Simulation summary

When CuInO3(11-20) surface [R3m, rhombohedral] (10.2 Å thin film) is calculated with HSE06 hybrid DFT (remark: doubtful: the cells may differ in a second way, such as a distortion that only some of them made, so their differences needn't come from the stated change), the computed smallest direct gap is 1.595 eV.
We ran HSE06 hybrid DFT on a (100) film of Br5PRb2 (approximately 12 Å thick, indexed in the ordered unit cell, with Cl on the outermost Br sites) and found that its computed smallest direct gap is 3.079 eV.
We ran HISS on CuGaO4Sn2 [C2/m, monoclinic] and found that its computed smallest direct gap is 2.825 eV and its hole mass (harmonic mean over directions) is 0.927 m_e.
We ran HSE06+D3(BJ) on ordered W0.4Mo0.6SSe [Cm, monoclinic] and found that its computed smallest direct gap is 2.100 eV.